DFT results

- V2SiN2S2 (space group P-6m2), neutral Si interstitial, 28-atom cell: r2SCAN maximum displacement of a host atom from its unrelaxed position 0.546 Å
- FeB2 (space group P63/mmc), (10-10) surface, 4.8 Å film: PBEsol WF 4.6 eV
- Ir2Co5 (space group R-3m), (11-20) surface, 5.2 Å film: optB88-vdW (remark: doubtful: it includes the strain energy of another functional's geometry) surface energy 2.9 J/m^2
- stannite-type CuZn<sub>2</sub>InS<sub>4</sub>, (100)-oriented surface, slab thickness = 8.1 Å: r2SCAN surface energy 1.1 J/m^2
- La<sub>3</sub>ZnIn<sub>2</sub> (space group #164): SCAN+rVV10 (remark: doubtful: it includes the strain energy of another functional's geometry) ΔE<sub>f</sub> -0.6 eV atom⁻¹
- Hf2NbCN2 (space group I4mm), (110) surface, 11.2 Å film: r2SCAN+D3(BJ)-ATM+SOC density of states within about 0.2 eV of the Fermi energy 0.293 states/eV per atom
- Ag<sub>7</sub>Cu<sub>2</sub> (space group #2): MACE-MPA-0 (machine-learned potential) (remark: doubtful: it relaxed to a cell whose proportions differ from the given one's by over 8%) V/N 17 Å³ per atom
- SrTiSb<sub>2</sub> (space group #166): PBEsol V/N 27 Å³ per atom
- ZnTaVO6 (space group Cm): r2SCAN directionally averaged hole effective mass (harmonic mean) 1.595 mₑ
- SrBiSe2F (space group P4/nmm): PET-MAD-S 1.6+D3(BJ) (machine-learned potential) (remark: doubtful: the cell is unstable against strain in DFT) Hill-averaged shear modulus G<sub>H</sub> 18.63 GPa, Young's modulus (Voigt–Reuss–Hill average) 49.76 GPa, C<sub>11</sub> 95.04 GPa, C<sub>12</sub> 45.88 GPa, C<sub>13</sub> 34.65 GPa, C<sub>33</sub> 55.67 GPa
- cobalt monotelluride (CoTe) (space group #129), Au on the Co site (Au<sub>Co</sub>), substitution level 1/16: rVV10 density of states within about 0.4 eV of the Fermi energy 1.052 states/eV per atom
- Sc<sub>2</sub>InSe (space group #194), Fe on the In site (Fe<sub>In</sub>), substitution level 1/8: r2SCAN+rVV10 density of states within about 0.4 eV of the Fermi energy 0.531 states/eV per atom, spin polarisation near the Fermi level 1.14 %, net μ<sub>spin</sub> per cell 0.427 Bohr magnetons, largest local spin magnetic moment μ<sub>spin</sub> 2.707 Bohr magnetons
- Zr<sub>3</sub>CoNi<sub>2</sub>Al<sub>3</sub>, (10-10) slab, ca. 12 Å thick, in the ordered crystal's own setting: LDA density of states within about 0.2 eV of the Fermi energy 0.843 states/eV per atom
- K<sub>2</sub>CdSnS<sub>4</sub> (space group #5), (100)-oriented surface, slab thickness = 14.2 Å: HSE06 calculated lowest direct band-gap energy E<sub>dir</sub> 2.893 eV
- Ge<sub>6</sub>SSe<sub>4</sub>Te (space group #1), neutral Se vacancy (V<sub>Se</sub>) (site 2 of 4), periodic cell with 24 atoms: PBEsol average outward displacement of the defect's nearest neighbors -1.134 Å, maximum displacement of a host atom from its unrelaxed position 3.005 Å
- TaNi3 (space group R-3m), (0001) surface, 12.8 Å film: EAM (force field) surface energy 2.1 J/m^2